Computed values

With HSE, we obtain for AlAsO$_6$Ti (#150) a magnetization M of 0.0 Bohr magnetons per atom.

Calculations on Al$_{15}$Co$_{12}$Li$_8$Na (#65) with r²SCAN (remark: the magnetic order is undecided) yield a magnetization M of 0.0 Bohr magnetons per atom.

With r²SCAN, we obtain for HSiTiY (#129) (remark: the magnetic order is undecided) a magnetization M of 0.0 Bohr magnetons per atom.

With r²SCAN, we obtain for CaGe$_2$Y (#63) a magnetization M of 0.0 Bohr magnetons per atom.

With HSE, we obtain for BiMg2ScO6 (R3) a magnetization M of 0.0 Bohr magnetons per atom.

With r2SCAN+rVV10, we obtain for Cs$_3$Nb$_9$Sb$_7$ (#25) (remark: the magnetic order is undecided) a magnetization M of 0.0 Bohr magnetons per atom.

Calculations on RbNb2O4 (Pmmn) with r²SCAN (remark: the magnetic order is undecided) yield a magnetization M of 0.0 Bohr magnetons per atom.

Calculations on NbTe$_2$ (niobium(IV) telluride) (#194) with r2SCAN+rVV10 (remark: the magnetic order is undecided) yield a magnetization M of 0.3 Bohr magnetons per atom.

With r²SCAN, we obtain for S$_3$Tl$_4$ (#62) a magnetization M of 0.0 Bohr magnetons per atom.

With r²SCAN, we obtain for MgSnO2(OH)2 (P42/m) a magnetization M of 0.0 Bohr magnetons per atom.

With GGA-PBEsol, we obtain for ScRu4Ge2 (P42/mnm) a magnetization M of 0.0 Bohr magnetons per atom.

With r²SCAN, we obtain for AsAuS$_2$Sr$_4$ (#139) a magnetization M of 0.0 Bohr magnetons per atom.

With HSE, we obtain for layered lithium cobaltate (#166) a magnetization M of 0.0 Bohr magnetons per atom.

Calculations on Ni$_{12}$O$_{15}$Rh$_2$ (#12) with r2SCAN+U yield a magnetization M of 0.0 Bohr magnetons per atom.

Calculations on La6ThUO8Te5 (I4mm) with r²SCAN (remark: the magnetic order is undecided) yield a magnetization M of 0.1 Bohr magnetons per atom.

Calculations on HfNbO₄ (P2₁2₁2, orthorhombic) with r²SCAN (remark: the magnetic order is undecided) yield a magnetization M of 0.2 Bohr magnetons per atom.

With r²SCAN, we obtain for F$_6$GeTi (#198) a magnetization M of 0.0 Bohr magnetons per atom.

Calculations on Al$_{44}$MgSi$_{14}$Th (#83) with GGA-PBEsol yield a magnetization M of 0.0 Bohr magnetons per atom.

With HSE, we obtain for NaTiO(OH)3 (R-3) a magnetization M of 0.0 Bohr magnetons per atom.

Calculations on GdLi$_2$NO$_3$Si (#8) with r²SCAN (remark: the magnetic order is undecided) yield a magnetization M of 0.0 Bohr magnetons per atom.

With r²SCAN, we obtain for CuLa$_2$O$_6$Sc (#14) a magnetization M of 0.0 Bohr magnetons per atom.

Calculations on Eu6Cu22Cd (Fm-3m) with r²SCAN yield a magnetization M of 1.5 Bohr magnetons per atom.

With r²SCAN, we obtain for ordered MoSn$_{15}$Ge$_{7.5}$Si$_{7.5}$Bi (#1) (remark: the magnetic order is undecided) a magnetization M of 0.0 Bohr magnetons per atom.

Calculations on As$_2$CdMgSeSr$_2$ (#160) with r2SCANh yield a magnetization M of 0.0 Bohr magnetons per atom.

With HSE, we obtain for Al$_3$FeO$_6$ (#146) (remark: the magnetic order is undecided) a magnetization M of 0.0 Bohr magnetons per atom.

With optB86b-vdW, we obtain for Bi$_2$O$_4$Pb (#1) a magnetization M of 0.0 Bohr magnetons per atom.

With r2SCAN+rVV10, we obtain for YPtSb (yttrium platinum antimonide) (#216) a magnetization M of 0.0 Bohr magnetons per atom.

With r2SCAN+rVV10, we obtain for Al$_{10}$Rb$_{11}$Si$_{10}$ (#87) a magnetization M of 0.0 Bohr magnetons per atom.

Calculations on Ge$_{24}$Ta$_{11}$Tc (#21) with r²SCAN yield a magnetization M of 0.0 Bohr magnetons per atom.

With r²SCAN, we obtain for As$_4$Si$_2$Zr$_3$ (#59) a magnetization M of 0.0 Bohr magnetons per atom.

Calculations on GeW$_{15}$ (#221) with r²SCAN yield a magnetization M of 0.0 Bohr magnetons per atom.

With r²SCAN, we obtain for Fe$_{11}$SiY (#44) a magnetization M of 2.1 Bohr magnetons per atom.